Calculated properties

crystal	space group	theory	result
In$_{3}$Ni$_{2}$Y	P6/mmm, no. 191	DFT (r2SCAN)	absorption of a small sphere in water (400 to 700 nm) 16 μm²/μm³; absorption of a small sphere in water (700 to 1350 nm) 9.1 μm²/μm³
BaCa$_{2}$Mg$_{3}$	P4/mmm, no. 123	DFT (r2SCAN)	quadrupole coupling size (Ca) 0.566 MHz; highest NQR line (Ca) 0.121 MHz